compound  symmetry  system  functional  remark  result
decomposition of surface-bound SiHN(CH3)2 to N(CH3)2* and SiH* on Ru/Si-terminated CsCl-type RuSi (110)  -  -  optB88-vdW//rev-vdW-DF2  the same calculation in rev-vdW-DF2 missed its lab check  activation barrier relative to the adsorbed reactant 1.07 eV
amorphous HfO2 surface bearing 6.7 OH groups per nm²  -  reaction O-H* + HfI4 → O-HfI3* + HI at a full inhibitor layer of ethanol (bound by EtOH + OH* → C2H5O* + H2O; 5.9 per nm²), 1.19 nm² surface unit cell, gas-phase pressure of 10 Pa  transition-state theory on r2SCAN+rVV10  not checked against measurements; a lower path may exist; an unconfirmed saddle; one patch of a glass that a learned potential made; with estimated vibrations  log10(A / s⁻¹) for the reaction from the adsorbed state at 250 °C 12.0; base-10 logarithm of the unimolecular rate constant from the adsorbed state in s⁻¹ at 250 °C 5.7
IrSi  Pnma  0.2 at.% Ir-rich  PBEsol + dilute-defect thermodynamics  the same calculation in r2SCAN missed its lab check on diffusion in compounds; the perfect crystal would probably distort at 0 K; a lower path may exist; the crystal distorts easily, so it may depend on the cell; may not be converged with the cell's size  effective diffusion activation energy E_a at 300 °C, Si self-interstitial mechanism, a direction, sum of formation and migration energies 5.23 eV
ionizing electron–Si(CF3)4 collision yielding a rearranged Si(CF3)3 cation, neutral CF3 and 2 free electrons in the gas phase  -  -  B2GP-PLYP-D3(BJ)//ωB97X-D3(BJ)  not checked against measurements  0 K thermochemical limit for the reaction 9.76 eV
gaseous Si(NsBu2)⁻  -  triplet, anion of: (di-sec-butylamido)silicon  ωB97X-D3(BJ)  a ground state's spin is unsure  interatomic distance d(Si-N) 1.818 Å
an isolated pair of neutral He and Ru atoms  -  lowest electronic state found, relative to the separate atoms  scalar-relativistic ωB97M-V  not checked against measurements  E_int at R = 1.3 Å 3.333 eV; E_int at R = 1.4 Å 2.031 eV; E_int at R = 1.5 Å 1.295 eV; E_int at R = 1.6 Å 0.898 eV; E_int at R = 1.8 Å 0.672 eV; E_int at R = 2 Å 0.427 eV
surface reaction CH2C(C)CH_ads → CH2CC_ads + CH_ads over Ru(10-11)  -  -  rev-vdW-DF2  this method missed its lab check  activation barrier relative to the adsorbed reactant 0.66 eV
amorphous InGaZnO4 (cooled at 270 K/ps)  -  In atom (bonded to 5 O at 2.10 to 2.17 Å), defect-free, quenched sample 1  DFT (r2SCAN)  such values missed their lab check, which had only other elements; a learned potential made the glass; the sign means little, as η is near 1  ¹¹⁵In NMR quadrupolar coupling parameter C_Q -144 MHz; electric-field-gradient (EFG) asymmetry η 0.93
a 5-atom Ru cluster on monolayer 1T-HfS2  -  lowest form found, unreacted with the surface  r2SCAN+rVV10  this method missed its lab check; a much lower form may have been missed; a larger cell may hold a lower, longer shape; rests on an intact structure that is metastable against reacting with the surface  E_frag (3 + 2 atoms, fragments adsorbed) 0.90 eV
elementary step SiHCl* → SiH* + Cl* at the Co/Si-terminated (100) surface of CoSi  -  -  harmonic transition-state theory on RPBE//rev-vdW-DF2  -  log10 of the rate constant of the forward reaction in s⁻¹ at 200 °C 10.5; log10 of the rate constant of the forward reaction in s⁻¹ at 300 °C 10.9; log10 of the rate constant of the forward reaction in s⁻¹ at 400 °C 11.2; log10 of the reverse reaction rate per site in s⁻¹ at unit coverages and 300 °C 11.2
dried amorphous SiO2, with strained, exposed Si and 1.4 free OH per nm²  -  reaction MoOCl4 → MoOCl4* (with its Mo=O added across a bond of the surface's Si, which opens), 1.45 nm² cell  rev-vdW-DF2//r2SCAN+rVV10  r2SCAN+rVV10 missed its lab check on barriers; one patch of a glass that a learned potential made; the slab has a lower form  ΔE‡ (from the adsorbed state) 0.41 eV; ΔE_TS (vs. separated reactants) -0.30 eV
gas-phase ion-pair formation e⁻ + Mg(NH2)(OiPr) → Mg(NH2)⁻ + OiPr⁺ (rearranged) + e⁻  -  -  B2GP-PLYP-D3(BJ)//ωB97X-D3(BJ)  not checked against measurements  0 K thermochemical limit for the reaction 8.82 eV
amorphous Ta2O5 with 4.7 OH per nm²  -  reaction HfI4 → HfI3* + I*, 1.27 nm² cell  rev-vdW-DF2//r2SCAN+rVV10  r2SCAN+rVV10 missed its lab check on barriers; a lower path may exist; includes a surface proton's move; one patch of a glass that a learned potential made; the saddle covers only part of the step; the slab has a lower form  ΔE‡ (from the adsorbed state) 0.92 eV
gas-phase dissociation BMe3(NCMe) → BMe2(NCMe) + CH3  -  NCMe: acetonitrile  r2SCAN-D4//ωB97X-D3(BJ)  not checked against measurements  bond dissociation energy (BDE) at 0 K 2.25 eV
non-crystalline In-Zn oxide of metal composition In:Zn = 1:3  -  11 non-hydroxyl O atoms (those within 4 Å of the defect) at interstitial H (charge +1; as a hydroxyl; nearest metals Zn at 2.1 Å, Zn at 2.4 Å, In at 2.6 Å, In at 2.7 Å and Zn at 2.7 Å)  DFT (r2SCAN)  not checked against measurements; a learned potential made the glass; includes a lasting rearrangement of the glass; without the cell's charged background, about 0.2 eV higher per unit of positive charge  mean initial-state chemical shift in O 1s binding energy with respect to the same sites in the defect-free host 0.08 eV
amorphous phase of In-Ga-Zn-O with 2:1:1 cation stoichiometry  -  In atom (bonded to 5 O and 1 H; to 5 O without the defect; 2.03 Å from the defect) at interstitial H (charge -1; as H on metal; nearest metals Ga at 1.8 Å, In at 2.0 Å, Zn at 2.5 Å, In at 3.1 Å and Ga at 3.2 Å)  HSE06 on r2SCAN geometries  such values missed their lab check, which had only other elements; a learned potential made the glass; usually not the lowest form at this charge  ¹¹⁵In NMR quadrupolar coupling parameter C_Q 111 MHz
intermediate in the aqueous cleavage of the Si-Si bond of SiH2(OH)-SiH2CH3 (a cluster model of carbon-doped silicon) by OH⁻  -  3 further explicit waters, etchant at 1 mol/L, associative path; at this point: adduct  ωB97M-V/SMD//B3LYP-D4  -  Si-Si Wiberg bond order (bond to the leaving group) 0.92; partial charge on the central Si from IAO population analysis 0.87 e; partial charge on the leaving silicon from intrinsic atomic orbital analysis 0.51 e
one germanium atom incorporated on the molybdenum sublattice of tetragonal MoSi2 at 1.1 Å below the silicon-terminated (112) face  -  Ge moves off-site on relaxation  BEEF-vdW on rescaled rev-vdW-DF2 geometries  the same calculation in rev-vdW-DF2 missed its lab check on pure metals; metastable, as the impurity lies lower away from the site  substitutional formation energy E_form (Ge supplied by solid germanium, Mo removed to solid molybdenum) 2.71 eV; segregation energy E_seg with respect to the same type of site at a depth of 5.0 Å (negative if this site is favoured) -1.89 eV
YNiAl  P-62m  r2SCAN structure  LAK + Boltzmann transport with a constant mean free path  the same calculation in r2SCAN missed its lab check; a component's sign depends on the scattering that is assumed; so anisotropic that a polycrystal's value can lie far from the mean  normal Hall coefficient at 295 K (low field along a, negative for n-type conduction) 0.816 ×10⁻¹⁰ m³/C; normal Hall coefficient at 295 K in a weak magnetic field parallel to c (negative for n-type conduction) -0.508 ×10⁻¹⁰ m³/C; ordinary ⟨R_H⟩ (295 K, B → 0, orientation average) 0.375 ×10⁻¹⁰ m³/C
reaction [B(OH)3] + C6H6O2 ⇌ [B(C6H5O2)(OH)2] + H2O in aqueous solution  -  ligand, in any protonation state: catecholate  ωB97M-V/SMD//B3LYP-D4 with 12 explicit outer waters plus a DLPNO-CCSD(T) correction found without them  not checked against measurements, and ωB97M-V/SMD's mean absolute error on binding constants is 1.8 log units  log10 equilibrium constant (25 °C) -1.7
gas-phase dissociative electron attachment e⁻ + MoO2Cl2(SMe2) → MoOCl2(SMe2)⁻ + O  -  -  PBE0-D3(BJ)//ωB97X-D3(BJ)  not checked against measurements  0 K thermochemical limit for the reaction 3.76 eV
non-crystalline In-Ga oxide of metal composition In:Ga = 2:1  -  In atom (bonded to 7 O at 2.11 to 2.64 Å), quenched structure 2, no defects  LAK on r2SCAN geometries  such values missed their lab check, which had only other elements; a learned potential made the glass  ¹¹⁵In NMR quadrupolar coupling parameter C_Q -174 MHz
polar orthorhombic HfO2 (space group Pca2_1) with compensating V_O on 1.56% of O sites and Y on 6.25% of cation sites, the dopants filling adjacent cation planes normal to the b axis in turn  -  unclamped Hf30Y2O63 supercell, homogeneous polarization inversion via centrosymmetric Pbcm, O shifting across the cation planes  r2SCAN+rVV10  -  average anion displacement relative to the cations 0.697 Å; effective charge of an anion over its travel -2.04 e
N2H4 adsorbed on Mo(110) with an O precoverage of 10.7 nm⁻²  -  slab area 1.12 × 10⁻¹⁴ cm² per cell  optB88-vdW//rev-vdW-DF2  the same calculation in rev-vdW-DF2 missed its lab check on clean surfaces; the layer has a lower arrangement that the search missed  adsorption energy (negative values indicate binding) -1.96 eV; change in adsorbate binding energy from the clean surface (positive = weakened, negative = strengthened) -0.25 eV
wurtzite GaN  P63mc  H on N's site, neutral, H relaxed off the site, like an interstitial beside a vacancy, 1e20 defects/cm³, averaged over directions  r2SCAN + T-matrix and Boltzmann transport  this method missed its lab check  lattice thermal conductivity (LTC) at T = 200 K 108 W/m·K; lattice thermal conductivity (LTC) at T = 400 K 67.5 W/m·K; lattice thermal conductivity (LTC) at T = 600 K 51.8 W/m·K
CuAuSn  I4/mmm  -  RPBE + Boltzmann transport  the same calculation in r2SCAN missed its lab check  electron mean free path λ along a at 295 K, from the ρλ product and the phonon-limited resistivity 8.08 nm; c-axis electron mean free path at 295 K, ρλ/ρ_ph 8.20 nm; λ_e along a (current-weighted, T = 295 K) 8.66 nm; λ_e along c (current-weighted, T = 295 K) 8.56 nm
gas-phase reaction CH3C(O)OH + cyclo[NHSiH2NHSiH2] → CH3C(O)OSiH2NHSiH2NH2  -  second reactant: a molecular model of a silazane ring of two Si; surface modeled: silicon nitride  ωB97X-D3(BJ)  a structure keeps a stray imaginary mode  S(TS) − S(separated reactants) at 298 K and 1 bar on the singlet spin surface -175.8 J/(mol K); ΔZPVE from the separated reactants to the singlet TS -1.7 kJ mol⁻¹
capture of a free electron by vapor-phase SiH(SiH3)2 with dissociation to SiH3SiH⁻ + SiH3  -  -  ωB97M-V//ωB97X-D3(BJ)  not checked against measurements  0 K thermochemical limit for the reaction 0.93 eV
C-doped Σ5 (310)[001] symmetric tilt grain boundary in fcc Rh  -  interstitial dopant, areal concentration 4.38×10¹⁸ m⁻²  r2SCAN + Landauer transport  this method missed its lab check on pure metals' clean boundaries; the solute changed the boundary's structure; may not be converged  segregation-induced change in GB specific resistance 0.091 fΩ m²; specific resistance 0.616 fΩ m²; electron reflection coefficient R (mean) 59.3 %; areal Landauer conductance 0.9627 ×10¹⁵ S/m²
pair of neutral Rb and Re atoms in vacuum  -  lowest-lying state found, rV(r)/(Z_1Z_2) in atomic units  scalar-relativistic r2SCAN  not checked against measurements; lacks spin-orbit coupling, which matters here  screening function at an interatomic distance of 3 Å -3.18e-05
amorphous Al2O3 with 7.2 OH per nm²  -  N atom (in C8H25MoN4; bonded to H, 2 C and Mo; donating an H bond to O) of reacted Mo(NMe2)4 (turned into C8H25MoN4 (with H from the slab, on O)), coverage 0.90 per nm²  HSE06 ΔSCF on r2SCAN+rVV10 geometries  not checked against measurements; one small patch, and a learned potential made the glass; the surface is metastable, as it has a lower form; other products may be lower  core-level N 1s binding-energy shift (relative to N bonded to 2 C and Mo in gaseous Mo(NMe2)4) 1.91 eV
clean RuAl(110) slab  -  surface Ru atom (bonded to H, 6 Al and 4 Ru; level with the adsorbate-free surface's top heavy atom; one of 2 alike) beside reacted HF (split into F (on Al and Ru) and H (on Ru)), surface concentration Γ = 1.00 nm⁻²  RPBE ΔSCF on r2SCAN+rVV10 geometries  its lab check passed, but had no case like this; its calibration, in a metal, may not carry over; other products may be lower  Ru 3d5/2 XPS peak position on a Fermi-referenced binding-energy scale calibrated with one measured line 278.66 eV